First-principles data

compound & space group & case & functional & result \\
\hline
Zr3HfAl8 & P3m1 & - & MACE-MPA-0 (machine-learned potential) & stiffness matrix element C44 78.76 GPa; ν$_{VRH}$ 0.253; isotropic aggregate V$_P$ 6.907 km s⁻¹; aggregate shear-wave velocity V$_S$ 3.971 km s⁻¹; elastic-constant Debye temperature T$_D$ 504.5 K \\
TiSi3C4 & P-4m2 & at 8 GPa & HSE06 & calculated minimum vertical band gap 2.224 eV \\